First-principles data

formula  space group  method  remark  result
rhombohedral Dy2GeCl2  R-3m  HSE06  with a gap too narrow to bar tunnelling  DIBL (n-type device) 109 mV/V; sub-threshold swing S of the n-type device 78 mV per decade
orthorhombic Ba2HgS3  Pnma  HSE06  -  DIBL (n-type device) 59 mV/V; electron mobility along the channel 78.0 cm²/Vs; polar optical phonon scattering rate of channel electrons 99.3 per ps; sub-threshold swing S of the n-type device 71 mV per decade
rhombohedral UO2F2 (uranyl fluoride)  R-3m  HSE06  -  DIBL (n-type device) 45 mV/V; electron mobility along the channel 0.6 cm²/Vs; polar optical phonon scattering rate of channel electrons 99.8 per ps; sub-threshold swing S of the n-type device 73 mV per decade
rhombohedral YBi3Se6  R-3  HSE06  with a gap too narrow to bar tunnelling  DIBL (n-type device) 199 mV/V; sub-threshold swing S of the n-type device 90 mV per decade
Bi3ScSe6  R-3  HSE06  with a gap too narrow to bar tunnelling  DIBL (n-type device) 203 mV/V; sub-threshold swing S of the n-type device 91 mV per decade
monoclinic Tl2Hg3Se4  C2/c  HSE06  -  DIBL (n-type device) 62 mV/V; electron mobility along the channel 87.9 cm²/Vs; polar optical phonon scattering rate of channel electrons 81.6 per ps; sub-threshold swing S of the n-type device 71 mV per decade